According to TPSS, the (110) surface of GaAlSb2 in Pca21 (10.6 Å film) has an ionization energy of 4.36 eV.
At the r2SCAN+D4 level, the (100) surface of Cu2InAlTe4 in I-4 (9.1 Å film) shows an electron affinity of 3.80 eV.
At the SCAN+rVV10 level, the monoclinic K2HgCl4 (001) surface in C2/m, #12 (thickness t = 13.8 Å) (remark: doubtful: it includes the strain energy of another functional's geometry) shows a surface energy of 0.17 J/m2.
According to SevenNet-0 (machine-learned potential), the tetragonal Rb2NbO3F (100) surface in I4mm, #107 (thickness t = 8.0 Å) has a surface energy of 0.42 J/m2.
According to DFT (PBEsol), the (010) surface of Pd3Au4 in Immm (5.9 Å film) has a surface energy of 1.64 J/m2.
At the DFT (r2SCAN) level, a neutral H interstitial in orthorhombic PdAu3 in Pmm2, #25 (32-atom supercell) shows a density of states within about 0.4 eV of the Fermi level of 0.311 states/eV per atom.
At the DFT (r2SCAN) level, substitutional In on the Mg site in tetragonal MgY2Rh in P4/mmm, #123 (sublattice concentration 1/8) shows a density of states within about 0.4 eV of the Fermi level of 0.669 states/eV per atom.
At the DFT (PBEsol) level, cubic Sc4Ni3PtCu4Sn4 in P-43m, #215 shows a density of states within about 0.4 eV of the Fermi level of 0.399 states/eV per atom and an energy of mixing from ScPtCuSn and ScNiCuSn in the F-43m structure of 3.157 meV/atom.
According to r2SCAN+SOC, the (10-10) surface of SrRh2 in P63/mmc (14.0 Å film) has a work function of 2.54 eV.
According to DFT (PBEsol), a neutral Ca vacancy in CaRh3Sn2 in P6mm (36-atom cell) has a density of states within about 0.4 eV of the Fermi level of 0.575 states/eV per atom.
At the HISS level, a neutral Au vacancy in hexagonal BaAu3Ga2 in P6/mmm, #191 (36-atom supercell) shows a density of states within about 0.4 eV of the Fermi level of 0.396 states/eV per atom.
According to PBEsol+DMFT, substitutional F on the N site in δ′-NbN in P63/mmc, #194 (dopant: F, 5.56%) has a largest lasting moment of a d shell in the paramagnet of 0.089 μB and a largest instantaneous moment of a d shell of 1.573 μB.
According to r2SCAN+SOC, substitutional Ga on the Sn site (site 2 of 4) in monoclinic La3Ru2Sn7 in P2/m, #10 (sublattice concentration 1/14) (remark: doubtful: it includes the strain energy of another functional's geometry) has a substitution energy of 0.16 eV.
According to optB88-vdW, a neutral Pd-on-As antisite in Pd4Cu3As in I4/mmm (32-atom cell) has a density of states within about 0.4 eV of the Fermi level of 0.399 states/eV per atom.
At the DFT (PBEsol) level, tetragonal GaAl4N5 in I-4, #82 shows an energy of formation of -1.28 eV/atom.
According to SOGGA, the (11-20) surface of CdIn4As4Se in R3m (6.5 Å film) has an ionization energy of 4.92 eV.
According to vdW-DF-cx, Bi substituting for Te (next to 1 Cd and 3 Zn) in MgCdZn2Te4 in R3m (1 in 16) has a theoretical gap between filled and empty levels of 0.000 eV.
At the hybrid DFT (HSE06) level, the orthorhombic Sc6IrCo5 (010) surface in Cmmm, #65 (thickness t = 13.1 Å) (remark: doubtful: it includes the strain energy of another functional's geometry) shows a surface energy of 1.69 J/m2.
At the AK13 level, As substituting for Se (site 3 of 3) in Mg2CdSe3 in Cc (16.7% As) (remark: doubtful) shows a theoretical widest gap near the Fermi level of 2.164 eV.
At the BEEF-vdW level, CuAg3Ge2S6 in P1 (remark: doubtful: it includes the strain energy of another functional's geometry) shows an energy of mixing from Cu2GeS3 and Ag2GeS3 in the Cc structure of 5.262 meV/atom.
According to rVV10+U+SOC, the triclinic Cd2CuP2O8 (001) surface in P-1, #2 (thickness t = 6.5 Å) (remark: doubtful: it includes the strain energy of another functional's geometry) has a surface energy of 0.53 J/m2.
At the AM05 level, substitutional Se on the Sb site (next to 4 Ga) in trigonal GaAlAsSb in P3m1, #156 (sublattice concentration 1/9) shows a theoretical gap between filled and empty levels of 0.000 eV.
At the DFT (r2SCAN) level, substitutional Br on the O site in inverse spinel Fe3O4 (sublattice concentration 1/16) shows a density of states within about 0.4 eV of the Fermi level of 0.462 states/eV per atom, a spin polarisation near the Fermi level of -99.81 %, a net spin moment of the cell of 55 μB and a largest spin moment on one atom of 3.973 μB.
At the r2SCAN+SOC level, the tetragonal BaGaSbF (101) surface in P4/nmm, #129 (thickness t = 8.3 Å) shows an electron affinity of 3.41 eV.
At the DFT-LDA level, substitutional S on the Cl site in cubic Cs2CdSnCl6 in Fm-3m, #225 (sublattice concentration 1/18) shows a theoretical widest gap near the Fermi level of 1.001 eV and a theoretical gap between filled and empty levels of 0.000 eV.
At the PET-OMAD-S (machine-learned potential) level, the tetragonal SrPtAuSn2 (100) surface in P4/nmm, #129 (thickness t = 4.7 Å) shows a surface energy of 0.69 J/m2.
At the hybrid DFT (HSE06) level, P substituting for C in gamma-MoC in P-6m2 (1 in 18) shows a density of states within about 0.4 eV of the Fermi level of 0.166 states/eV per atom.
According to optPBE-vdW, the tetragonal MgRh4Ge6 (001) surface in I-42m, #121 (thickness t = 13.6 Å) has a work function of 5.03 eV.
According to optB88-vdW, substitutional Sb on the Se site (site 4 of 5) in monoclinic HfSn4Se10 in C2/m, #12 (sublattice concentration 1/20) (remark: doubtful: it includes the strain energy of another functional's geometry) has a substitution energy of 1.01 eV.
At the HSE03 level, the tetragonal Mg4AgIn5 (110) surface in P4/mmm, #123 (thickness t = 4.5 Å) shows a theoretical band gap of 0.00 eV.
According to hybrid DFT (HSE06), the (100) surface of BeTl2SiTe4 in I-42m (8.3 Å film) has a surface energy of 0.13 J/m2.
At the PET-MAD-S 1.6 (machine-learned potential) level, orthorhombic Nb3CAs in Cmcm, #63 shows an energy of formation of -0.71 eV/atom.